DFT results

Q: What does r2SCAN+rVV10 give for a F(Se) center in GeAsSe (Pnna)?
A: The Bader charge of the F atom in charge state +1 is -0.75 e, the Bader charge of the F atom in charge state 0 is -0.75 e and the Bader charge of the F atom in charge state -1 is -0.77 e.